* monoclinic Al2In2NP2As (Pm): r2SCAN largest normal-mode wavenumber at the simulation cell's Brillouin-zone center 677.6 1/cm, E_mix (ref. Al4NP2As and In4NP2As, both Pm) -49.81 meV per atom